Relaxed structures from a DFT study of Nb on Ga's site in GaAlAs2 (P-4m2)

They can include metastable forms and reference structures, such as a clean host or a free molecule. Learned potentials proposed many of the starting structures, and made any amorphous part.

A periodic cell (Al12As24Ga11Nb, charge +2), relaxed in r2SCAN with forces of up to 0.18 eV/Å left:
48
Lattice="-4.0142 -8.0284 -5.6691 4.0142 -8.0284 5.6691 -8.0284 4.0142 5.6691" pbc="T T T"
Nb -4.022 -8.016 -5.637
Al -6.065 -6.028 -2.802
As -2.025 -12.034 -1.422
As -6.013 -8.036 -1.42
As -2.009 -8.024 -1.415
As -6.021 -4.011 -1.431
As -2.024 -4.005 -1.42
Ga -4.015 -8.03 0.007
Ga -4.023 -4.035 0.009
Ga -7.961 -4.025 0.066
As 0.001 -13.96 1.426
As -4.008 -10.04 1.417
As -0.006 -10.013 1.427
As -8.019 -6.048 1.424
As -4.009 -6.03 1.414
As -0.001 -6.035 1.422
As -0.006 -2.069 1.419
As -8.018 -1.995 1.419
As -4.023 -2.022 1.41
Al -6.023 -9.995 2.795
Al -2.015 -10.038 2.832
Al -6.004 -6.017 2.826
Al -2.011 -6.013 2.825
Al -6.015 -2.029 2.834
Al -9.993 -6.009 2.857
Al -9.99 -2.009 2.857
Al -2.062 -2.015 2.866
As -6.004 -12.05 4.248
As -5.997 -8.025 4.23
As -2.014 -8.026 4.22
As 1.966 -8.021 4.248
As -6.017 -4.024 4.242
As -2.004 -4.024 4.243
As -6.003 -0.017 4.23
Ga -8.016 -7.936 5.594
Ga -8.016 -0.078 5.6
Ga -4.003 -8.028 5.661
Ga -0.088 -8.03 5.721
Ga -8.012 -4.01 5.653
Ga -4.011 -4.014 5.654
Ga -0.013 -4.002 5.67
Ga -4.008 -0.009 5.662
As -4.014 -6.019 7.068
As -0.007 -6.006 7.089
As -4.012 -2.016 7.073
Al -6.007 -6.058 8.466
Al -2.022 -6.071 8.471
Al -6.007 -1.954 8.468

A periodic cell (Al12As24Ga11Nb, atomic moments summing to 1.4 μB), relaxed in r2SCAN with forces of up to 0.14 eV/Å left:
48
Lattice="-4.0142 -8.0284 -5.6691 4.0142 -8.0284 5.6691 -8.0284 4.0142 5.6691" pbc="T T T"
Nb -4.018 -8.023 -5.65
Al -6.036 -6.002 -2.809
As -2.009 -12.058 -1.423
As -6.021 -8.027 -1.426
As -1.998 -8.022 -1.439
As -6.008 -3.998 -1.412
As -1.997 -3.995 -1.417
Ga -4.002 -8.023 -0.018
Ga -8.001 -4.013 0.009
Ga -3.999 -4.008 0.005
As -4 -10.028 1.394
As -0.01 -10.027 1.405
As -8.022 -6.025 1.42
As -4.011 -6.023 1.411
As -0.012 -6.032 1.405
As -8.025 -2.005 1.422
As -4.015 -2.004 1.422
As 0.004 -13.958 1.481
As 0 -2.091 1.483
Al -6.001 -10.023 2.803
Al -2.009 -10.036 2.828
Al -6.015 -6.022 2.828
Al -2.011 -6.023 2.831
Al -6.018 -2.011 2.833
Al -10.014 -6.038 2.853
Al -10.013 -1.981 2.853
Al -2.026 -2.028 2.863
As -5.952 -12.043 4.191
As -6.024 -8.03 4.229
As -2.029 -8.032 4.235
As 1.932 -8.032 4.192
As -6.021 -4.018 4.24
As -6.015 -0.004 4.235
As -2.022 -4.033 4.26
Ga -8.03 -8.003 5.65
Ga -4.026 -8.034 5.662
Ga -0.035 -8.033 5.667
Ga -8.028 -4.014 5.659
Ga -4.024 -4.022 5.679
Ga -0.002 -4.018 5.664
Ga -8.018 -0.021 5.659
Ga -4.013 0 5.665
As -4.019 -6.034 7.084
As 0.008 -6.027 7.078
As -4.016 -2.007 7.083
Al -6.035 -6.036 8.475
Al -1.994 -6.039 8.479
Al -6.035 -1.995 8.474

A periodic cell (Al12As24Ga11Nb, charge -2), relaxed in r2SCAN with forces of up to 0.22 eV/Å left:
48
Lattice="-4.0142 -8.0284 -5.6691 4.0142 -8.0284 5.6691 -8.0284 4.0142 5.6691" pbc="T T T"
Al -2.005 -10.055 -2.815
Al -6.012 -5.991 -2.79
Al -1.997 -5.975 -2.807
As -1.99 -12.062 -1.423
As -6.031 -8.005 -1.403
As -1.98 -8.007 -1.44
As -6.009 -3.975 -1.4
As -1.974 -3.982 -1.414
Ga 0.007 -12.062 0.04
Ga -3.989 -12.043 0
Ga -8.029 -8.035 0.017
Ga -3.985 -8.005 -0.026
Ga -0.01 -7.999 0.02
Ga -8.033 -4.009 -0.011
Ga -3.983 -3.989 0.006
Ga 0.021 -3.935 0.064
As -3.989 -10.004 1.385
As -0.01 -10.018 1.386
As -8.027 -6.021 1.426
As -4.009 -6.009 1.421
As -0.019 -5.991 1.395
As -8.031 -2.002 1.429
As -4.012 -1.99 1.446
As 0.004 -14.023 1.492
As 0.013 -1.923 1.465
Al 1.977 -10.055 2.809
Al -5.979 -10.041 2.822
Al -1.995 -10.015 2.831
Al -6.025 -6.031 2.839
Al -2 -6.014 2.844
Al 1.968 -6.016 2.813
Al -6.026 -1.997 2.852
Al -1.983 -1.999 2.865
As -5.995 -12.042 4.201
As -6.041 -8.035 4.232
As 1.902 -8.042 4.173
As -2.045 -8.02 4.257
As -6.025 -4.017 4.251
As -2.012 -4.015 4.268
As -6.019 0.003 4.252
Nb 3.96 -7.973 5.632
Ga -4.047 -8.027 5.672
Ga -0.026 -8.029 5.669
Ga -4.016 -4.023 5.69
As -4.016 -6.03 7.104
As 0.022 -6.024 7.086
As -4.019 -2.008 7.107
Al -1.97 -6.028 8.506

A periodic cell (Al12As24Ga11Nb, charge -2, atomic moments summing to 1.3 μB), relaxed in r2SCAN with forces of up to 0.15 eV/Å left:
48
Lattice="-4.0142 -8.0284 -5.6691 4.0142 -8.0284 5.6691 -8.0284 4.0142 5.6691" pbc="T T T"
Al -2.001 -10.053 -2.779
Al -5.997 -6.013 -2.802
Al -1.993 -5.991 -2.781
As -1.987 -12.089 -1.43
As -6.016 -8.019 -1.4
As -1.989 -8.018 -1.418
As -5.998 -3.991 -1.414
As -1.975 -3.967 -1.42
Ga 0.01 -12.105 0.038
Ga -8.031 -8.018 0.003
Ga -3.989 -8.016 0.01
Ga -0.009 -8.027 0.019
Ga -8.036 -4.002 -0.021
Ga -3.983 -3.99 0.006
Ga 0.02 -3.952 0.051
As -0.016 -10.051 1.365
As -4 -10.036 1.392
As -8.046 -6.012 1.427
As -4.018 -6.006 1.421
As -0.025 -6.011 1.37
As -8.041 -2.008 1.432
As -4.005 -1.996 1.438
As 0.027 -14.07 1.509
As 0.017 -1.984 1.515
Al -6.008 -10.045 2.797
Al -1.993 -10.032 2.822
Al -6.035 -6.032 2.832
Al -2.001 -6.034 2.828
Al -6.025 -1.992 2.836
Al -1.992 -2.006 2.873
As 1.904 -8.039 4.105
As -5.988 -12.045 4.172
As -6.033 -8.048 4.218
As -2.022 -8.037 4.242
As -6.039 -4.014 4.234
As -6.021 0.014 4.233
As -2.011 -4.037 4.251
Nb 3.953 -8.029 5.63
Ga -4.03 -8.043 5.656
Ga 0.008 -8.038 5.656
Ga -4.025 -4.032 5.661
Ga 0.018 -4.036 5.667
As -4.021 -6.035 7.073
As 0.027 -6.042 7.085
As -4.025 -2.013 7.066
Al -6.051 -6.037 8.449
Al -1.988 -6.022 8.473
Al -6.056 -2.004 8.452

A periodic cell (Al12As24Ga11Nb, charge -2, atomic moments summing to 2.2 μB), relaxed in r2SCAN:
48
Lattice="-4.0142 -8.0284 -5.6691 4.0142 -8.0284 5.6691 -8.0284 4.0142 5.6691" pbc="T T T"
Al -1.985 -10.061 -2.801
Al -6 -5.992 -2.839
Al -1.991 -5.983 -2.803
As -2.006 -12.084 -1.421
As -6.014 -8.011 -1.432
As -1.988 -8.02 -1.438
As -5.98 -3.986 -1.414
As -1.961 -3.968 -1.415
Ga -0.025 -12.089 0.026
Ga -8.01 -8.026 0.004
Ga -3.995 -8.023 -0.014
Ga -0.004 -8.024 0.003
Ga -7.993 -4.009 -0.008
Ga -3.976 -3.985 -0.003
As -4.009 -10.039 1.385
As -0.017 -10.045 1.382
As -8.024 -6.016 1.427
As -4.013 -6.011 1.405
As -0.024 -6.013 1.39
As -8.027 -2.012 1.434
As -4.006 -1.993 1.427
As 0.031 -14.023 1.501
As 0.04 -2.043 1.515
Al -5.998 -10.063 2.819
Al -2.01 -10.035 2.821
Al 1.979 -10.03 2.802
Al -6.016 -6.035 2.831
Al -2.018 -6.025 2.83
Al 1.974 -6.034 2.805
Al -6.012 -1.995 2.835
Al -1.986 -2.002 2.838
As 1.856 -8.033 4.149
As -5.935 -12.046 4.211
As -6.051 -8.046 4.233
As -2.076 -8.032 4.229
As -6.026 -4.016 4.237
As -2.029 -4.024 4.246
As -6.007 0.009 4.245
Ga -0.044 -8.042 5.643
Nb 3.952 -8.037 5.626
Ga -4.054 -8.04 5.666
Ga -4.018 -4.03 5.677
Ga -0.003 -4.043 5.664
Ga -8.002 0.039 5.703
As -4.02 -6.035 7.094
As 0.015 -6.046 7.076
As -4.02 -2.013 7.089
Al -1.978 -6.006 8.493

A periodic cell (Al12As24Ga11Nb, charge -4), relaxed in r2SCAN with forces of up to 0.14 eV/Å left:
48
Lattice="-4.0142 -8.0284 -5.6691 4.0142 -8.0284 5.6691 -8.0284 4.0142 5.6691" pbc="T T T"
Al -2.129 -10.004 -2.931
Al -2.144 -6.054 -2.923
Al -5.919 -5.924 -2.843
As -2.004 -11.957 -1.459
As -5.967 -8.001 -1.482
As -1.968 -8.03 -1.453
As -2.022 -4.11 -1.429
As -6.03 -3.957 -1.384
Ga -8.157 -3.984 -0.076
Ga -3.965 -12.062 0.016
Ga -3.972 -8.031 -0.01
Ga -4.008 -3.997 0.028
Ga -0.033 -12.026 0.052
Ga 0.011 -8.058 0.126
Ga -0.033 -4.059 0.076
As -0.08 -14.171 1.223
As -0.068 -1.895 1.222
As -3.933 -10.035 1.42
As -8.066 -6.005 1.375
As -3.963 -6.023 1.44
As -8.097 -1.99 1.4
As 0.176 -10.093 1.519
As 0.188 -6.018 1.513
As -4.03 -2.11 1.596
Al -5.98 -10.074 2.804
Al -6.03 -6.03 2.803
Al -1.903 -2.066 2.833
Al -1.9 -9.971 2.854
Al -1.897 -6.13 2.865
Al -6.103 -2.008 2.859
As 1.032 -8.032 3.768
As -6.087 -8.041 4.199
As -1.95 -4.072 4.242
As -6.074 0.033 4.223
As -6.241 -11.99 4.277
As -6.068 -4.031 4.25
As -1.905 -8.063 4.367
Nb 3.088 -8.033 5.032
Ga -4.013 -8.048 5.535
Ga -3.988 -4.028 5.62
Ga -3.997 0.027 5.57
Ga 0.837 -8.02 6.333
As -3.976 -6.064 6.988
As -3.927 -1.97 6.975
As -0.001 -5.916 7.25
Al -2.073 -5.925 8.542
Al -5.62 -5.99 8.801
Al -5.543 -2.065 8.835

A periodic cell (Al12As24Ga11Nb, charge -4, atomic moments summing to 1.3 μB), relaxed in r2SCAN with forces of up to 0.16 eV/Å left:
48
Lattice="-4.0142 -8.0284 -5.6691 4.0142 -8.0284 5.6691 -8.0284 4.0142 5.6691" pbc="T T T"
Al -2.068 -10.033 -2.869
Al -2.088 -6.001 -2.881
Al -5.96 -5.926 -2.846
As -2.039 -12.04 -1.478
As -5.975 -7.996 -1.48
As -1.981 -8.007 -1.454
As -6.018 -3.952 -1.397
As -1.992 -4.018 -1.431
Ga -8.099 -3.996 -0.053
Ga -0.085 -12.042 -0.023
Ga -3.985 -8.028 -0.008
Ga -4.005 -3.988 0.004
Ga -0.012 -7.968 0.091
Ga -0.006 -4.026 0.096
As -0.036 -14.06 1.323
As 0.013 -1.899 1.328
As -0.039 -10.067 1.372
As -3.989 -10.042 1.402
As -8.052 -6.022 1.384
As -3.97 -6.01 1.417
As -8.084 -1.986 1.398
As 0.184 -5.996 1.534
As -4.023 -2.118 1.564
Al -6.018 -10.079 2.804
Al -6.026 -6.028 2.797
Al -1.917 -2.054 2.831
Al -6.079 -2.007 2.845
Al -2.004 -9.94 2.876
Al -1.925 -6.129 2.85
As 1.204 -8.134 3.897
As -6.112 -8.033 4.193
As -1.973 -4.076 4.23
As -6.069 -4.03 4.246
As -6.061 0.03 4.218
As -6.137 -12.012 4.264
As -1.951 -8.034 4.369
Nb 3.398 -7.957 5.264
Ga -4.05 -8.034 5.541
Ga -3.999 -4.026 5.626
Ga -3.996 0.015 5.574
Ga 0.019 -4.045 5.672
Ga 1.026 -8.086 6.388
As -3.954 -1.982 6.978
As -4.024 -6.043 7.05
As 0.004 -5.973 7.171
Al -6.03 -6.066 8.456
Al -2.025 -5.95 8.512
Al -5.511 -2.18 8.866

A periodic cell (Al12As24Ga11Nb, charge -3, atomic moments summing to 0.7 μB), relaxed in r2SCAN with forces of up to 0.32 eV/Å left:
48
Lattice="-4.0142 -8.0284 -5.6691 4.0142 -8.0284 5.6691 -8.0284 4.0142 5.6691" pbc="T T T"
Al -2.099 -9.994 -2.905
Al -2.119 -6.043 -2.912
Al -5.926 -5.926 -2.826
As -2.024 -11.969 -1.464
As -5.967 -8.001 -1.465
As -1.986 -8.013 -1.443
As -2.015 -4.079 -1.431
As -6.015 -3.959 -1.376
Ga -7.997 -7.999 -0.07
Ga -3.976 -12.054 0.027
Ga -0.045 -12.083 -0.008
Ga -3.982 -8.026 0.008
Ga -8.105 -3.994 -0.036
Ga -4.004 -3.999 0.039
Ga 0 -8.014 0.08
Ga -0.015 -3.985 0.058
As -0.07 -14.16 1.259
As -0.051 -1.858 1.284
As 0.022 -10.105 1.394
As -3.954 -10.034 1.431
As -8.045 -6.011 1.4
As -3.955 -6.021 1.448
As -8.075 -1.992 1.414
As 0.136 -5.975 1.474
As -4.01 -2.11 1.592
Al -5.985 -10.078 2.833
Al -6.013 -6.034 2.818
Al -1.95 -9.962 2.883
Al -1.912 -6.121 2.886
Al -1.91 -2.069 2.866
Al -6.078 -2.01 2.864
As 1.217 -8.085 3.742
As -6.051 -8.043 4.218
As -6.045 0.028 4.232
As -6.181 -12.01 4.307
As -1.966 -4.074 4.271
As -6.05 -4.032 4.259
As -1.859 -8.049 4.389
Nb 3.227 -8.024 5.118
Ga -3.978 -8.048 5.565
Ga -4 -4.026 5.659
Ga 0.873 -8.05 6.311
As -3.985 -6.062 7.048
As -3.933 -1.969 7.011
As 0.018 -5.936 7.22
Al -5.943 -6.128 8.495
Al -2.026 -5.945 8.544
Al -5.739 -2 8.662

A periodic cell (Al12As24Ga11Nb, charge -3, atomic moments summing to 1.8 μB), relaxed in r2SCAN with forces of up to 0.11 eV/Å left:
48
Lattice="-4.0142 -8.0284 -5.6691 4.0142 -8.0284 5.6691 -8.0284 4.0142 5.6691" pbc="T T T"
Al -2.015 -10.064 -2.828
Al -2.013 -5.97 -2.833
Al -6.002 -5.935 -2.811
As -2.025 -12.099 -1.46
As -6.013 -8.018 -1.459
As -2.014 -8.018 -1.46
As -2.008 -3.95 -1.444
As -6.016 -3.946 -1.393
Ga -0.033 -12.103 -0.02
Ga -8.01 -8.015 -0.032
Ga -4.015 -8.024 -0.007
Ga -0.036 -8.044 0.013
Ga -8.07 -3.975 -0.037
Ga -4.01 -3.975 0.003
Ga -0.019 -3.96 -0.001
As -0.068 -10.091 1.349
As -0.067 -5.988 1.345
As -4.01 -10.05 1.384
As -8.044 -6.003 1.399
As -4.007 -6.002 1.402
As -8.054 -1.969 1.399
As 0.009 -14.025 1.473
As -4.024 -2.078 1.517
As 0.011 -2.029 1.48
Al -6.015 -10.081 2.808
Al -6.03 -6.033 2.808
Al -6.057 -2.002 2.834
Al -2.026 -9.948 2.866
Al -2.02 -6.133 2.875
Al -1.989 -2.076 2.869
As 1.654 -8.024 3.907
As -6.054 -8.051 4.204
As -6.059 -4.026 4.242
As -6.032 0.027 4.225
As -6.1 -12.019 4.272
As -1.853 -8.047 4.346
As -2.017 -4.086 4.258
Ga -3.957 -8.04 5.527
Nb 3.654 -8.028 5.594
Ga -4.026 -4.052 5.665
Ga -0.003 -4.06 5.668
Ga 1.119 -8.045 6.378
As -4.02 -6.077 7.047
As -4.012 -2.003 7.035
As 0 -5.977 7.158
Al -6.057 -6.027 8.388
Al -6.056 -2.003 8.383
Al -2.022 -5.957 8.507

A periodic cell (Al12As24Ga11Nb, charge -1, atomic moments summing to 0.9 μB), relaxed in r2SCAN with forces of up to 0.14 eV/Å left:
48
Lattice="-4.0142 -8.0284 -5.6691 4.0142 -8.0284 5.6691 -8.0284 4.0142 5.6691" pbc="T T T"
Al -1.995 -10.048 -2.816
Al -6.007 -6.011 -2.818
As -1.992 -12.064 -1.438
As -6.019 -8.025 -1.42
As -1.988 -8.019 -1.437
As -5.99 -3.999 -1.422
As -1.973 -3.992 -1.436
Ga 0.006 -12.061 0.021
Ga -3.994 -8.022 -0.02
Ga -0.001 -8.026 -0.002
Ga -8 -4.015 -0.017
Ga -3.976 -4.005 -0.006
As -3.989 -10.028 1.383
As -0.009 -10.03 1.383
As -8.026 -6.023 1.416
As -4.009 -6.021 1.41
As -0.015 -6.026 1.384
As -8.023 -2.011 1.415
As -4.005 -2.004 1.423
As 0.014 -14.043 1.468
As 0.009 -2.011 1.466
Al -5.99 -10.019 2.794
Al -1.995 -10.031 2.822
Al -6.02 -6.027 2.827
Al -2.001 -6.031 2.825
Al -10.015 -1.984 2.85
Al -6.016 -2.005 2.828
Al -1.997 -2.013 2.853
As -5.941 -12.044 4.157
As -6.03 -8.033 4.223
As -2.029 -8.034 4.239
As 1.92 -8.038 4.155
As -6.022 -4.016 4.234
As -2.012 -4.03 4.244
As -6.011 -0.001 4.226
Ga -4.03 -8.037 5.657
Ga -0.019 -8.036 5.657
Ga -4.014 -4.023 5.669
Ga 0.016 -4.022 5.65
Ga -8.004 0.018 5.69
Ga -4.013 0.001 5.662
As -4.015 -6.033 7.078
As 0.027 -6.031 7.07
As -4.015 -2.007 7.079
Al -6.042 -6.042 8.46
Al -1.978 -6.041 8.467
Al -6.048 -1.996 8.463
Nb -4.021 -4.013 11.287

A periodic cell (Al12As24Ga11Nb, charge -1, atomic moments summing to 1.8 μB), relaxed in r2SCAN with forces of up to 0.13 eV/Å left:
48
Lattice="-4.0142 -8.0284 -5.6691 4.0142 -8.0284 5.6691 -8.0284 4.0142 5.6691" pbc="T T T"
Nb -4.005 -8.027 -5.624
Al -1.995 -10.06 -2.791
Al -6.026 -6 -2.801
Al -1.991 -5.984 -2.791
As -1.995 -12.083 -1.423
As -6.022 -8.021 -1.419
As -1.994 -8.02 -1.43
As -6.024 -3.988 -1.401
As -1.997 -3.971 -1.411
Ga -3.999 -8.02 -0.009
Ga -0.001 -8.027 -0.003
Ga -8.043 -4 -0.001
Ga -4.005 -3.994 0.008
Ga 0.004 -3.998 0.013
As -4 -10.035 1.385
As -0.008 -10.038 1.388
As -8.041 -6.016 1.424
As -4.015 -6.014 1.411
As -0.013 -6.021 1.392
As -8.038 -2 1.431
As -4.008 -1.994 1.425
As 0.009 -13.97 1.529
As 0.001 -2.081 1.532
Al -6.006 -10.039 2.786
Al -2.006 -10.038 2.822
Al -6.025 -6.026 2.824
Al -2.007 -6.028 2.827
Al -6.02 -1.998 2.829
Al -2.019 -2.021 2.874
As -5.968 -12.044 4.152
As -6.029 -8.041 4.218
As -2.017 -8.037 4.23
As 1.969 -8.037 4.167
As -6.03 -4.016 4.231
As -6.026 0.01 4.232
As -2.023 -4.041 4.258
Ga -4.023 -8.041 5.649
Ga 0.014 -8.037 5.64
Ga -8.024 -8.043 5.673
Ga -4.028 -4.033 5.668
Ga 0.005 -4.035 5.662
Ga -4.018 0.007 5.664
As -4.022 -6.04 7.071
As 0.021 -6.042 7.075
As -4.022 -2.011 7.066
Al -6.036 -6.02 8.464
Al -1.992 -6.027 8.462
Al -6.036 -2.018 8.466

A periodic cell (Al12As24Ga11Nb, charge +1, atomic moments summing to 0.7 μB), relaxed in r2SCAN with forces of up to 0.13 eV/Å left:
48
Lattice="-4.0142 -8.0284 -5.6691 4.0142 -8.0284 5.6691 -8.0284 4.0142 5.6691" pbc="T T T"
Nb -4.025 -8.023 -5.647
Al -6.05 -6.017 -2.805
As -2.02 -12.045 -1.429
As -6.012 -8.033 -1.423
As -2.009 -8.026 -1.427
As -6.001 -4.005 -1.422
As -2.01 -4.002 -1.436
Ga -4.009 -8.029 0.003
Ga -7.968 -4.014 0.035
Ga -4.001 -4.02 0.002
As -0.004 -13.958 1.435
As -4.007 -10.038 1.416
As -0.01 -10.015 1.417
As -8.015 -6.033 1.42
As -4.007 -6.023 1.412
As -0.007 -6.042 1.413
As 0.004 -2.094 1.425
As -8.018 -1.998 1.424
As -4.016 -2.014 1.417
Al -6.019 -10.014 2.809
Al -2.011 -10.034 2.837
Al -10.004 -6.02 2.848
Al -6.006 -6.02 2.827
Al -2.01 -6.021 2.83
Al -10.005 -2.004 2.847
Al -6.012 -2.02 2.835
Al -2.036 -2.014 2.856
As -5.962 -12.049 4.249
As -6.016 -8.025 4.232
As -2.032 -8.027 4.236
As 1.929 -8.023 4.24
As -6.019 -4.021 4.239
As -2.008 -4.024 4.243
As -6.007 -0.012 4.233
Ga -8.029 -7.968 5.624
Ga -8.023 -0.064 5.621
Ga -4.023 -8.029 5.666
Ga -0.071 -8.03 5.698
Ga -8.022 -4.014 5.654
Ga -4.015 -4.014 5.659
Ga -0.008 -4.008 5.668
Ga -4.008 -0.004 5.665
As -4.016 -6.019 7.076
As -0.004 -6.012 7.091
As -4.013 -2.014 7.08
Al -6.019 -6.037 8.47
Al -2.013 -6.05 8.482
Al -6.021 -1.98 8.472

A periodic cell (Al12As24Ga11Nb, charge -2, atomic moments summing to 1.4 μB), relaxed in r2SCAN with forces of up to 0.13 eV/Å left:
48
Lattice="-4.0142 -8.0284 -5.6691 4.0142 -8.0284 5.6691 -8.0284 4.0142 5.6691" pbc="T T T"
Al -2.03 -10.058 -2.853
Al -2.027 -5.975 -2.854
Al -6.052 -5.932 -2.789
As -2.041 -12.074 -1.472
As -6.037 -8.025 -1.463
As -2.032 -8.018 -1.475
As -2.036 -3.97 -1.455
As -6.024 -3.957 -1.375
Ga -4.036 -8.018 -0.023
Ga -0.036 -8.036 -0.022
Ga -8.052 -3.987 -0.005
Ga -4.013 -3.987 0.018
As -0.071 -10.053 1.358
As -4.015 -10.036 1.38
As -8.05 -6.017 1.398
As -4.02 -6.017 1.405
As -0.067 -6.012 1.355
As -8.057 -1.981 1.405
As -0.051 -13.932 1.469
As -4.02 -2.061 1.49
As -0.053 -2.101 1.472
Al -6.018 -10.05 2.795
Al -6.037 -6.028 2.805
Al -6.048 -2.007 2.822
Al -2.037 -9.963 2.867
Al -2.029 -6.12 2.875
Al -2.038 -2.099 2.895
As 1.823 -8.025 3.979
As -6.046 -12.034 4.23
As -6.027 -8.039 4.2
As -6.056 -4.022 4.229
As -6.032 0.007 4.221
As -1.837 -8.047 4.33
As -2.027 -4.087 4.281
Ga -3.937 -8.041 5.546
Ga -8.051 -8.015 5.607
Ga -8.053 -0.001 5.627
Ga -4.007 0.004 5.641
Nb 3.786 -8.019 5.686
Ga -4.043 -4.043 5.671
Ga -0.006 -4.046 5.674
Ga 1.19 -8.037 6.414
As -4.035 -6.069 7.048
As -4.025 -2 7.048
As -0.004 -5.983 7.134
Al -6.067 -6.039 8.388
Al -6.068 -1.991 8.387
Al -2.026 -6.004 8.483

A periodic cell (Al12As24Ga11Nb, charge -2), relaxed in r2SCAN with forces of up to 0.14 eV/Å left:
48
Lattice="-4.0142 -8.0284 -5.6691 4.0142 -8.0284 5.6691 -8.0284 4.0142 5.6691" pbc="T T T"
Al -2.043 -10.065 -2.879
Al -2.044 -5.982 -2.881
Al -6.046 -5.916 -2.791
As -2.047 -12.07 -1.472
As -6.036 -8.019 -1.47
As -2.038 -8.023 -1.495
As -2.057 -3.996 -1.455
As -6.033 -3.956 -1.364
Ga -8.008 -8.013 -0.027
Ga -4.034 -8.024 -0.03
Ga -0.046 -8.033 -0.034
Ga -8.054 -3.986 0.005
Ga -4.024 -3.982 0.032
As -0.087 -10.064 1.338
As -0.077 -6.002 1.344
As -0.068 -13.928 1.435
As -4.021 -10.037 1.385
As -8.039 -6.015 1.409
As -4.016 -6.021 1.402
As -0.07 -2.083 1.446
As -8.044 -1.984 1.419
As -4.027 -2.056 1.505
Al -6.008 -10.072 2.834
Al -6.025 -6.03 2.812
Al -6.047 -2.007 2.844
Al -2.039 -9.978 2.86
Al -2.028 -6.104 2.872
Al -2.033 -2.11 2.902
As 1.953 -8.04 3.887
As -5.988 -8.039 4.21
As -6.051 -4.026 4.241
As -6.03 0.01 4.239
As -6.094 -12.024 4.32
As -1.81 -8.048 4.303
As -2.024 -4.088 4.3
Ga -8.033 -8.019 5.578
Ga -3.894 -8.043 5.569
Ga -8.064 0.006 5.612
Nb 3.659 -8.006 5.668
Ga 0.001 -4.056 5.696
Ga -4.041 -4.04 5.686
Ga 1.18 -8.033 6.408
As -4.016 -6.07 7.06
As -4.003 -1.991 7.053
As -0.024 -5.98 7.163
Al -6.078 -6.11 8.346
Al -6.069 -1.947 8.351
Al -2.026 -5.971 8.541

A periodic cell (Al12As24Ga11Nb, charge -2, atomic moments summing to 2.3 μB), relaxed in r2SCAN with forces of up to 0.19 eV/Å left:
48
Lattice="-4.0142 -8.0284 -5.6691 4.0142 -8.0284 5.6691 -8.0284 4.0142 5.6691" pbc="T T T"
Al -1.983 -10.06 -2.796
Al -5.986 -5.974 -2.807
Al -1.988 -5.982 -2.792
As -2.001 -12.093 -1.441
As -6.001 -8.014 -1.43
As -1.99 -8.025 -1.425
As -6.03 -3.989 -1.371
As -2.007 -3.958 -1.423
Ga -3.992 -12.053 0.022
Ga -8.002 -8.009 -0.019
Ga -3.996 -8.025 0.012
Ga -0.004 -8.04 0.02
Ga -8.094 -3.999 -0.016
Ga -4.008 -4 0.033
As -0.049 -10.096 1.343
As -0.045 -5.979 1.336
As -3.991 -10.035 1.43
As -8.024 -6.015 1.426
As -3.986 -6.021 1.441
As -8.032 -2.001 1.432
As 0.034 -14.022 1.506
As -3.994 -2.032 1.474
As 0.034 -2.037 1.514
Al -6.012 -10.086 2.837
Al -6.013 -6.031 2.83
Al -6.022 -2.005 2.837
Al -1.978 -10.023 2.865
Al -1.969 -6.051 2.869
Al -1.974 -2.031 2.868
As 1.798 -8.025 3.845
As -6.006 -8.052 4.22
As -6.032 -4.021 4.247
As -6.012 0.021 4.228
As -6.142 -12.038 4.299
As -1.889 -8.043 4.311
As -1.998 -4.038 4.276
Ga -3.964 -8.052 5.624
Ga -8.025 -8.103 5.652
Nb 3.616 -8.033 5.661
Ga -4.018 -4.031 5.673
Ga -8.026 0.069 5.663
Ga 0.294 -8.031 5.759
As -3.995 -1.992 7.049
As -4.005 -6.055 7.057
As 0.023 -5.993 7.131
Al -6.058 -6.088 8.368
Al -6.053 -1.944 8.359
Al -2.007 -5.967 8.512
